Computed values

Within Boltzmann equation in PET-MAD, on a structure that the potential relaxed and DFT didn't, orthorhombic magnesium silicon nitride (temperature: 300, grain: 1000) is found to have a mean LTC in 1000 nm grains at room temperature from Boltzmann transport calculations using a machine-learned force field of 39.65 W m-1 K-1.